{"formula": "4H-SiC", "sg": "P6₃mc", "case": "P63mc before relaxation", "xc": "GFN1-xTB (tight binding)", "total-energy difference E − E_P3m1 [meV atom⁻¹]": 4.48}